Zr2Lu2O7 pyrochlore by SevenNet-l3i5 (machine-learned potential) => E_f -3.4 eV atom⁻¹
Mg2NaCsAs2 in No. 99 by HSE06 hybrid DFT => C13 10.51 GPa, C33 24.74 GPa, C44 5.01 GPa, isotropic Poisson ratio (VRH) 0.264, polycrystalline P-wave velocity 3.297 km s⁻¹, polycrystalline transverse sound velocity 1.868 km s⁻¹